Simulation summary

cubic Ni₃Si (nickel silicide) in Pm3̄m, Si-site vacancy (V(Si))
functional: PBEsol + transition-state theory with r2SCAN vibrations
remark: the same calculation in r2SCAN missed its lab check on diffusion in compounds; uses lower magnetic states in which it wasn't relaxed
log10 of the defect diffusion coefficient in cm²/s at 300 °C: -20.2

OH-terminated α-Al₂O₃(0001) with 15.3 bridging OH nm⁻², band of the Al-O stretch of OH bonded to two Al (mixed with the bend of OH bonded to two Al; motion of the slab's own bonds; 5 modes per cell) at the reacting site before the step O-H* + O-HfCl3* → (O)2HfCl2* + HCl (earlier: HfCl4 binds at O-H and loses Cl as HCl), 1.4 nm² cell
functional: r2SCAN+rVV10
remark: such values missed their lab check in r2SCAN+rVV10; less sure, as it couples to atoms that were held
harmonic vibrational frequency of the band's lowest mode: 671 cm^-1
ω_harm (highest mode of the band): 711 cm^-1
harmonic IR band position for out-of-plane polarization: 703 cm^-1
harmonic vibrational wavenumber for polarisation in the surface plane: 697 cm^-1

amorphous InGaZnO4 of low density (5.24 g/cm³), O atom (bonded to 1 In and 2 Zn at 1.86 to 2.05 Å), defect-free, quenched sample 8
functional: LAK on r2SCAN geometries
remark: such values missed their lab check; a learned potential made the glass
¹⁷O quadrupolar coupling constant C_Q: 4.71 MHz

SiH₃ on an otherwise clean Co(0001) surface, coverage 1.19 per nm², intact
functional: r2SCAN+rVV10
energy cost of deforming the surface to its adsorbed geometry: 0.12 eV
adsorbate distortion energy: 0.76 eV
interaction energy (E_int) of the distorted fragments, adsorbate and surface: -4.24 eV
ΔEc,nl on adsorption (nonlocal dispersion term): -0.27 eV
adsorption-induced change in zero-point energy: 0.05 eV
highest adsorbate harmonic frequency: 2211 cm^-1

tetragonal La-Al compound LaAl₄ in I4/mmm, r2SCAN structure
functional: PBEsol + Boltzmann transport with a constant mean free path
remark: not checked against measurements
transverse Lorentz-force magnetoresistance Δρ/ρ (mean over three axes, B × MFP = 100 T nm): 1.6 %
transverse Lorentz-force magnetoresistance Δρ/ρ (mean over three axes, B × MFP = 1000 T nm): 35 %
orbital LMR at B × MFP = 100 T nm (mean of three axes): 0.67 %
orbital LMR at B × MFP = 1000 T nm (mean of three axes): 14 %

wurtzite AlN with Mg on 25% of the cation sites and Ti on 25% of the cation sites, stress-free, one quasi-random Al24Mg12Ti12N48 cell
functional: HSE06
remark: not checked against measurements
a-axis lattice constant: 3.229 Å
lattice parameter c: 5.013 Å

otherwise H-covered Ge(001)-2×1, reaction GeH4(g) → GeH3* + H* (dissociative adsorption; GeH3 goes to the Ge atom and H to the Sn atom) at the two atoms of one dimer (bare Ge and bare Sn), 2.56 nm² cell
functional: r2SCAN+rVV10
remark: not checked against measurements; other bonds change too; the product isn't quite the equation's
energy of the product relative to the separated reactants: -0.07 eV

gaseous Mo(CO)6
functional: PBE0-D3(BJ)
total dipole moment: 0.00 D
ε_HOMO: -7.24 eV
computed frontier orbital energy gap: 5.42 eV
zero-point vibrational energy (ZPVE): 130.7 kJ mol⁻¹
standard entropy S° at 298 K: 472 J/(mol K)

ZnEt2 adsorbed on bare NiSi(010), in the setting Pnma, whose b is the shortest axis, coverage 0.44 per nm², reacted: split into ZnC2H5 (on Ni and Si) and C2H5 (on Si), 1 Zn-C bond opened
functional: rev-vdW-DF2
remark: not checked against measurements; the thin slab distorts; the surface is metastable, as it has a lower form; other products may be lower
reactive adsorption energy E_ads vs. gas-phase adsorbate (more negative = stronger binding): -2.46 eV

otherwise clean Si(001)-2×1, with one Ge atom just under the site, reaction SiH2* → SiH* + H* (decomposition of an adsorbed fragment; the group's H moves to a surface Si atom that is bonded to its site) bridging neighbouring atoms of two dimers in one row (Si and Si), 2.36 nm² cell
functional: HSE06-D3(BJ)//r2SCAN+rVV10
remark: not checked against measurements
reaction energy to the product, at the best site found: -0.42 eV

hydroxylated monoclinic HfO₂(1̄11) surface (2.3 terminal OH/nm², 2.3 bridging OH/nm²), Cl atom (bonded to Si; accepting an H bond from O) of intact adsorbed Si(nPr)Cl3, coverage 0.76 per nm²
functional: r2SCAN ΔSCF on r2SCAN+rVV10 geometries
remark: its lab check passed, but had no case like this; at best metastable, as a reacted form is lower
chlorine 2p3/2 ionisation energy referred to the adsorbate-free surface's vacuum level after calibration against a single measured line: 204.04 eV

gaseous SnF4(OH2), name: aquatetrafluorotin
functional: r2SCAN-D4//ωB97X-D3(BJ)
remark: not checked against measurements; DFT may falsely share the charge between the ion's pieces
IP_ad (cation is a complex of weakly interacting fragments): 11.84 eV